- rhombohedral Ge<sub>2</sub>SiAs in R-3m: r²SCAN+D4 E<sub>exf</sub> per unit area 16.7 meV/Å^2
- triclinic NbSI<sub>2</sub> in P1: r²SCAN+D4 E<sub>exf</sub> per unit area 11.8 meV/Å^2
- orthorhombic germanium selenide (GeSe) in Cmcm: rev-vdW-DF2 E<sub>exf</sub> per unit area 27.8 meV/Å^2
- trigonal PtHf<sub>11</sub>S<sub>24</sub> in P-31m: r²SCAN+D3 E<sub>exf</sub> per unit area 20.6 meV/Å^2
- monoclinic CrVO<sub>2</sub>(OH)<sub>2</sub> in C2/m: r²SCAN+rVV10 E<sub>exf</sub> per unit area 89.5 meV/Å^2